1. fluorinated monoclinic HfO2(-111), with 18.3 F per nm², one impact of a neutral 5 eV Cl atom, incident along the normal, on a line that passes 1.14 Å from F 1.0 Å above the top and 1.30 Å from Hf 0.5 Å below the top, slab at 0 K: PBEsol on r²SCAN geometries (remark: not checked against measurements; one trajectory, not a mean; too near zero to tell its sign) post-impact energy of the relaxed slab and all species leaving it, kinetic energy excluded, with respect to the original slab and the isolated projectile 0.04 eV
2. (2×1)-reconstructed silicon (100) surface with one fluorine atom bonded to each dimer atom, one impact of a neutral 25 eV Ar atom, incident along the normal, aimed at a point 0.1 Å from the highest Si atom, on a line that passes 0.59 Å from F 1.5 Å above the top and 0.10 Å from Si at the top, slab at 0 K: r²SCAN (remark: not checked against measurements; one trajectory, not a mean) post-impact energy of the relaxed slab and all species leaving it, kinetic energy excluded, with respect to the original slab and the isolated projectile 3.13 eV